Simulation summary

formula; symmetry; system; theory; remark; result
HfZrO4; Pc; Al on Hf's site next to Sc on Hf's site, polar orthorhombic phase, Hf and Zr in alternate (001) planes, charge -1, spin 1/2, about C1 symmetry, nucleus: Zr with 7 O at 2.02 to 2.33 Å, 2.33 Å from the atom with the most spin; r2SCAN on HSE06 geometries; this charge is never the stable one; "CQ(⁹¹Zr) -43.1 MHz; atomic spin population (Voronoi partitioning) -0.007 electrons"
monoclinic ZrO2; P21/c; Si_Zr-Si_Zr, charge -1, spin 1/2, about C1 symmetry, nucleus: Zr with 7 O at 2.07 to 2.26 Å, 3.37 Å from the atom with the most spin; HSE06; "not checked against measurements; this charge is never the stable one"; "CQ(⁹¹Zr) -18.1 MHz; asymmetry parameter of the electric-field-gradient (EFG) tensor 0.50"